bare C54-TiSi2(001), C atom (in C6H18N3Ti; bonded to 3 H and N; 5.1 Å above the adsorbate-free surface's top heavy atom; one of 5 alike) of reacted TiCp(NMe2)3 (split into C6H18N3Ti (on Si and Ti) and C5H5 (on Ti)), coverage 0.64 per nm² | r²SCAN ΔSCF on r²SCAN+rVV10 geometries (remark: not checked against measurements; the thin slab distorts; the surface is metastable, as it has a lower form; other products may be lower) | initial-state part of the C 1s shift (relative to C bonded to 3 H and N in gaseous TiCp(NMe2)3, after adding the adsorbate-free surface's work function): 0.67 eV
SiO2 on (11-20) 4H-SiC, C atom (bonded to 3 Si at 1.84 to 1.85 Å; 2.3 Å from the defect's centre; 2.2 Å into the 4H-SiC from the interface) at a Si vacancy with added 2 H (charge -1; spin moment 1 μB; 2.1 Å into the 4H-SiC from the interface) in a stack | PBEsol ΔSCF on HSE06 geometries (remark: atoms' shifts narrowly missed their lab check; one small model of the interface) | initial-state contribution to the C 1s core-level shift relative to the mean line position inside defect-free 4H-SiC: -0.56 eV
hydroxylated hexagonal La2O3(0001), with 10.0 OH per nm², C atom (bonded to O and 2 C) of intact adsorbed acetylacetone (enol), coverage 0.83 per nm² | r²SCAN ΔSCF on r²SCAN+rVV10 geometries (remark: not checked against measurements; one of several forms of this termination; the surface is metastable, as it has a lower form; at best metastable, as a reacted form is lower; a bond of the surface opens) | initial-state part of the C 1s shift (relative to C bonded to O and 2 C in gaseous Hacac, 1.31, 1.38 and 1.49 Å from its heavy neighbours): -1.65 eV
aminated monoclinic HfO2(001), with 3.8 bridging NH2 and 3.8 bridging OH per nm², C atom (in CO2; bonded to 2 O, and to N of the surface) of reacted CO2 (turned into CH2NO2 (with NH2 from the slab, on Hf)), coverage 0.95 per nm² | r²SCAN ΔSCF on r²SCAN+rVV10 geometries (remark: not checked against measurements; the surface is metastable, as it has a lower form; other products may be lower) | initial-state part of BE(C 1s) − BE(1s of C bonded to 2 O in CO2 gas): -0.63 eV
structurally distorted (100)-oriented cubic TaN with a bare surface, C atom (in C3H9Si; bonded to 3 H and Si; C-Si 1.89 Å; one of 2 alike) of reacted SiMe3(NHSiMe3) (split into C3H10NSi (on Ta) and C3H9Si (on Ta)), coverage 0.65 per nm² | r²SCAN ΔSCF on r²SCAN+rVV10 geometries (remark: not checked against measurements; the thin slab distorts; the surface is metastable, as it has a lower form; the slab is probably too thin, so it may be 0.4 eV off; other products may be lower) | initial-state part of the C 1s shift (relative to C bonded to 3 H and Si in gaseous SiMe3(NHSiMe3), after adding the adsorbate-free surface's work function): -0.01 eV
clean (110) surface of tungsten, C atom (bonded to 3 H and N; one of 8 alike) of intact adsorbed Ti(NMe2)4, coverage 0.88 per nm² | r²SCAN ΔSCF on r²SCAN+rVV10 geometries (remark: not checked against measurements; at best metastable, as a reacted form is lower) | initial-state part of the C 1s shift (relative to C bonded to 3 H and N in gaseous Ti(NMe2)4, a mean over 8 such atoms, after adding the adsorbate-free surface's work function): 1.81 eV
bare MgO(100), C atom (bonded to 2 F and C, and to O of the surface) of intact adsorbed hexafluorobutadiene, coverage 0.71 per nm² | r²SCAN ΔSCF on r²SCAN+rVV10 geometries (remark: not checked against measurements; at best metastable, as a reacted form is lower) | initial-state contribution to the C 1s core-level shift relative to C bonded to 2 F and C in gas-phase C4F6: -0.03 eV
bare TiN(100), C atom (in C2H6N; bonded to 3 H and N; one of 2 alike) of the adsorbed product of the step SiH(NMe2)3 → SiH(NMe2)2* + NMe2*, coverage 0.86 per nm² | r²SCAN ΔSCF on r²SCAN+rVV10 geometries (remark: not checked against measurements; the program warned about the relaxation's electronic state; the product may have lower forms) | initial-state part of the C 1s shift (relative to C bonded to 3 H and N in gaseous SiH(NMe2)3, after adding the adsorbate-free surface's work function): -0.33 eV
clean NiSi(010) slab (Miller indices referred to the Pnma cell with b shortest), C atom (bonded to 3 H and Si; one of 2 alike) of intact adsorbed SiMe2Cl2, coverage 0.89 per nm² | r²SCAN ΔSCF on r²SCAN+rVV10 geometries (remark: not checked against measurements; the thin slab distorts; the surface is metastable, as it has a lower form; at best metastable, as a reacted form is lower) | initial-state part of the C 1s shift (relative to C bonded to 3 H and Si in gaseous SiMe2Cl2, after adding the adsorbate-free surface's work function): 0.88 eV
H/Ru(0001) (1 ML, fcc hollow), C atom (in C12H31MoN4, which has no bond to the surface; bonded to N and 3 C; one of 2 alike) of reacted Mo(NtBu)2(NMe2)2 (turned into C12H31MoN4 (with H from the slab, with no bond to the surface)), coverage 0.63 per nm² | r²SCAN ΔSCF on r²SCAN+rVV10 geometries (remark: not checked against measurements; other products may be lower) | initial-state part of the C 1s shift (relative to C bonded to N and 3 C in gaseous Mo(NtBu)2(NMe2)2, after adding the adsorbate-free surface's work function): 1.86 eV
clean (111) surface of rhodium, C atom (in C4H10NSi; bonded to 2 H, N and C; one of 2 alike) of reacted SiH3(NEt2) (split into C4H10NSi (on Rh) and 3 × H (on Rh)), coverage 1.01 per nm² | r²SCAN ΔSCF on r²SCAN+rVV10 geometries (remark: not checked against measurements; other products may be lower) | initial-state part of the C 1s shift (relative to C bonded to 2 H, N and C in gaseous SiH3(NEt2), after adding the adsorbate-free surface's work function): 1.05 eV
(OH + H)/Si(100)-(2×1) (one pair per dimer, all OH on one side of the row), C atom (in C3HCoNO4; bonded to O and Co; one of 3 alike) of reacted Co(CO)3(NO) (turned into C3HCoNO4 (with H from the slab, on Si)), coverage 0.85 per nm² | r²SCAN ΔSCF on r²SCAN+rVV10 geometries (remark: not checked against measurements; the surface is metastable, as it has a lower form; other products may be lower) | initial-state part of the C 1s BE shift, referenced to C bonded to O and Co in gaseous Co(CO)3(NO): -0.70 eV
clean (110) surface of tantalum, C atom (in CH3In; bonded to 3 H and In) of reacted InMe3 (split into CH3In (on Ta) and 2 × CH3 (on Ta)), coverage 0.81 per nm² | r²SCAN ΔSCF on r²SCAN+rVV10 geometries (remark: not checked against measurements; other products may be lower) | initial-state part of the C 1s shift (relative to C bonded to 3 H and In in gaseous InMe3, after adding the adsorbate-free surface's work function): 1.17 eV
bare (100)-oriented germanium surface with asymmetric dimers in a primitive (2×2) pattern, C atom (bonded to H and 2 C; one of 2 alike) of intact adsorbed thiophene, coverage 0.78 per nm² | r²SCAN ΔSCF on r²SCAN+rVV10 geometries (remark: not checked against measurements) | initial-state part of the C 1s shift (relative to C bonded to H and 2 C in gaseous thiophene): 0.80 eV
bare α-Al2O3(0001), C atom (bonded to 2 H and 2 F) of intact adsorbed CH2F2, coverage 0.73 per nm² | r²SCAN ΔSCF on r²SCAN+rVV10 geometries (remark: not checked against measurements) | C 1s initial-state CLS (vs. C bonded to 2 H and 2 F in gas-phase CH2F2): 0.83 eV
bare Si0.5Ge0.5(100), with buckled dimers (p(2×2)), C atom (bonded to H and 2 C; C-C 1.38 to 1.43 Å) of intact adsorbed Ru(EtCp)2, coverage 0.82 per nm² | r²SCAN ΔSCF on r²SCAN+rVV10 geometries (remark: not checked against measurements; one random arrangement of the alloy; partly dissociated, with a bond stretched by over 18%) | initial-state part of the C 1s shift (relative to C bonded to H, 2 C and Ru in gaseous Ru(EtCp)2, 1.43, 1.43 and 2.18 Å from its heavy neighbours): 1.08 eV